{"compound": "α-cristobalite SiO2(101) with 4.9 single silanols per nm²", "system": "reaction O-Sb(OEt)2* + H2O → O-Sb(OH)(OEt)* + EtOH (co-reactant's ligand exchange; following O-H* + Sb(OEt)3 → O-Sb(OEt)2* + EtOH; the grafted Sb is bonded to one O of the surface), 1.63 nm² cell", "method": "r2SCAN+rVV10", "ΔE_ZPE of the intrinsic activation barrier (adsorbed state → TS) [eV]": -0.08, "ZPE(TS) − ZPE(separated reactants) [eV]": 0.03, "ZPE correction to the adsorption energy of the unreacted adsorbed state [eV]": 0.11, "zero-point correction to ΔE_rxn, from the separated reactants to the separated products [eV]": 0.04}